| formula | space group | case | theory | remark | distance from Ni to its nearest atom (at the core, charge -1) [Å] | Löwdin charge of Ni (at the core, charge -1) [e] | Hirshfeld moment of Ni (at the core, charge -1) [μB] | distance of its best site from the core's centre (charge -1) [Å] | excess Voronoi volume of its best site in the clean core (charge -1) [%] |
|---|---|---|---|---|---|---|---|---|---|
| gallium monophosphide | F4̄3m, #216 | Ni dopant on the Ga sublattice at the P-core Lomer dislocation (pure edge), Burgers vector 1/2⟨110⟩, line along ⟨110⟩, glide plane (001), core structure: 5/7 ring, one defect per 15.4 Å of line | r2SCAN | the crystal between the cell's cores is strongly sheared | 2.24 | 0.81 | 1.22 | 2.8 | 7.6 |